First-principles data

formula; space group; theory; result
Tl4GeSb2Te; I-42m; r²SCAN; "volumetric mass density 7.187 g/cm^3; mean nearest-neighbor separation 2.780 Å; length of lattice vector a 6.617 Å; lattice constant c 13.31 Å; mean Tl-site bond distance (CN = 4) 2.876 Å"
BaAu2PbTe4; I222; r²SCAN; "volumetric mass density 7.228 g/cm^3; mean nearest-neighbor separation 2.779 Å; length of lattice vector a 7.467 Å; cell parameter along the b axis 8.590 Å; lattice constant c 8.947 Å; mean Pb-site bond distance (CN = 4) 2.895 Å"